Computed values

HSE06 on r2SCAN geometries gives cleavage through a sheet of P on Ge sites in the (111) plane of Ge (Fd-3m) (1.79 P per nm² or 1 per 4 primitive cells of the plane, neutral cell, cut between atomic planes 2.46 Å apart) (remark: not checked against measurements; less certain, as the guest may lift the face's reconstruction) a change in relaxed ideal work of fracture per P atom (energy at the new surface minus that in the bulk, negative if embrittling) of -1.58 eV, a change in relaxed work of separation ΔW<sub>sep</sub>/W<sub>sep</sub>,0 relative to the pure crystal of -19.1 % and a relaxed W<sub>sep</sub> (total for the two surfaces) of 1.923 J m⁻².

HSE06 on r2SCAN geometries predicts that cleavage fracture on a (111) plane decorated with P_Si substitutional defects in Si (Fd-3m) (P coverage of the plane 7.8 atoms nm⁻² or 1 per primitive 1×1 cell, no net cell charge, cleavage through a 2.36 Å interlayer gap) (remark: not checked against measurements) has a change in relaxed ideal work of fracture per P atom (energy at the new surface minus that in the bulk, negative if embrittling) of -1.63 eV, a change in relaxed work of separation ΔW<sub>sep</sub>/W<sub>sep</sub>,0 relative to the pure crystal of -63.5 % and a relaxed W<sub>sep</sub> (total for the two surfaces) of 1.168 J m⁻².